Calculated properties

A silicon interstitial defect in corundum (Al2O3) (q = +2) was studied in PBEsol, where its Si self-force constant along the softest principal axis equals 36.0 eV/Å², its on-site force constant of Si along the intermediate principal axis equals 36.4 eV/Å² and its Si self-force constant along the stiffest principal axis equals 36.4 eV/Å².